Calculated properties

Compound & Symmetry & Method & Atomic volume [Å³/atom] \\
\hline
Li2Cu3Be & No. 166 & DFT (r2SCAN) & 12.4 \\